## Rh3Zn in C2/m, No. 12
r²SCAN results
resistivity × MFP, worst axis: 13.5 ×10⁻¹⁶ Ω m²

## Zr2TaAu in Pmmm
r²SCAN results
resistivity × MFP, worst axis: 13.5 ×10⁻¹⁶ Ω m²

## NdPdCd2 in Cmcm, No. 63
r²SCAN results
resistivity × MFP, worst axis: 42.3 ×10⁻¹⁶ Ω m²

## Hf2Zr4C3S3 in C2/c, No. 15
r²SCAN results
resistivity × MFP, worst axis: 60.7 ×10⁻¹⁶ Ω m²

## Ni2PtIn in I4/mmm
r²SCAN results
resistivity × MFP, worst axis: 13.9 ×10⁻¹⁶ Ω m²

## SrAgZnSi2 in I-4m2
r²SCAN results
resistivity × MFP, worst axis: 21.2 ×10⁻¹⁶ Ω m²

## Ba5NiAg in C2/c
r²SCAN results
resistivity × MFP, worst axis: 61.3 ×10⁻¹⁶ Ω m²
transport spin polarization Pt: 12 %

## TaNb14Sb in P4/mmm
r²SCAN results
resistivity × MFP, worst axis: 8.11 ×10⁻¹⁶ Ω m²

## MgNiP in P4/nmm, No. 129
r²SCAN results
resistivity × MFP, worst axis: 17.1 ×10⁻¹⁶ Ω m²

## Ca2Mg3Rh in R-3m, No. 166
r²SCAN results
resistivity × MFP, worst axis: 32.8 ×10⁻¹⁶ Ω m²
transport spin polarization Pt: 76 %

## ScAg2Al in P63/mmc, No. 194
r²SCAN results
resistivity × MFP, worst axis: 18.1 ×10⁻¹⁶ Ω m²

## Cu14AuSn in Amm2, No. 38
r²SCAN results
resistivity × MFP, worst axis: 10.2 ×10⁻¹⁶ Ω m²